TaCp(CO)2 adsorbed on N-terminated ε-TaN(10-11)
functional: optB88-vdW//rev-vdW-DF2
remark: the same calculation in rev-vdW-DF2 missed its lab check
formation energy ΔE_f with respect to solid tantalum and gaseous CH4, H2O and H2: 4.65 eV